Calculated properties

At the HSE12s level, Cu substituting for Cr in L12 CrPt3 (Pm-3m) (1 in 8) (remark: doubtful) shows a net spin moment of the cell of 26.39 μB.
At the OFR2 level, ZrV4Ru5 (P4/mmm) shows a density of states within about 0.2 eV of the Fermi level of 1.103 states/eV per atom.
According to DFT-PBEsol, the (11-20) surface of rhombohedral intermetallic CoNiCu6 (No. 160) (film 3.7 angstroms in thickness) has a mean distance to the nearest neighbour of 2.391 Å, a distance between the film's outermost nuclei of 2.419 Å and a shortest distance between two atoms of 2.148 Å.
According to DFT-HSE06, a B_Si center (site 2 of 2) in tetragonal PdSi3P4 (No. 121) (1 out of 12) (remark: doubtful: it includes the strain energy of another functional's geometry) has a substitution energy of 0.9 eV.
According to DFT-PBEsol, rhombohedral strontium bismuth iodide Sr2BiI (No. 166) has an elastic Debye temperature of 153.2 K.
According to DFT-HSE06, a Zn_Ag center in tetragonal intermetallic Mg2La3Ag (No. 123) (1 out of 4) has a density of states within about 0.4 eV of the Fermi level of 0.864 states/eV per atom.
According to DFT-HSE06, orthorhombic calcium magnesium oxide Ca2MgO3 (No. 71) has a formation energy of -2.8 eV/atom.
According to PBEsol+SOC, the (100) surface of monoclinic intermetallic Fe2Pd8Ag (No. 12) (film 6.6 angstroms in thickness) has a work function of 4.6 eV.
At the DFT-HSE06 level, hexagonal intermetallic ScAuIn (No. 189) shows a calculated band gap of 0.0 eV.
At the optB86b-vdW level, a Zn_i[0] center in cubic intermetallic ScNiZn3 (No. 221) (30-atom supercell, referenced to the pure elements) (remark: doubtful: it includes the strain energy of another functional's geometry) shows a formation energy of 0.9 eV.
At the DFT-PBEsol level, the (110) surface of tetragonal intermetallic BaScZn2 (No. 123) (film 5.0 angstroms in thickness) shows a work function of 2.9 eV.
At the DFT-HSE06 level, orthorhombic ordered Cs0.5Rb0.5CO (No. 63) shows a formation energy of -0.8 eV/atom.
At the DFT-HSE06 level, tetragonal cobalt nickel antimonide CoNi2Sb (No. 123) shows an elastic constant C33 of 311.7 GPa, an elastic constant C44 of 97.88 GPa and a Poisson's ratio (Hill average) of 0.309.
At the DFT-r2SCAN level, a N_i[0] center in orthorhombic In6NP5 (No. 25) (supercell of 24 atoms) shows a net spin moment of the cell of 1.036 μB and a largest spin moment on one atom of 0.237 μB.
According to DFT-r2SCAN, a Cu_Zn[0] center in tetragonal copper zinc gallium telluride Cu2ZnGaTe4 (No. 121) (32-atom supercell, referenced to the pure elements) has a formation energy of 0.9 eV.
According to DFT-HSE06, a (110) slab of intermetallic WIr (approximately 8 Å thick) has a density of states within about 0.2 eV of the Fermi level of 0.585 states/eV per atom.